Computed values

crystal & space group & theory & remark & spin moment of Er [μB] & measured \\
\hline
Er & P63/mmc & HSE06+D3 & 4f moments left out & 0.36 & ordered moment 9 μB (hcp, for Er, neutron diffraction) \\